| Compound | Symmetry | Theory | Result |
|---|---|---|---|
| monoclinic Fe2Ag2B2O7 | #9 | DFT (r2SCAN) | largest spin moment on one atom 4.010 μB |
| cubic SnCo2Ag | #216 | DFT (PBE) | density 9.381 g/cm³; mean distance to the nearest neighbour 2.705 Å; lattice constant a 6.248 Å; mean distance from the Co site to its 8 nearest neighbours 2.705 Å |